First-principles data

* uncovered (100) face of copper, surface Cu atom (bonded to 8 Cu, and to Si of the adsorbate; level with the adsorbate-free surface's top heavy atom) beside reacted SiH4 (split into SiH2 (on Cu) and 2 × H (on Cu)), coverage 0.99 per nm²: r²SCAN+rVV10 (remark: other products may be lower) shortest Cu-Cu bond distance 2.49 angstrom, longest Cu–Cu bond 2.52 angstrom, Cu–Si bond length to the adsorbate 2.46 angstrom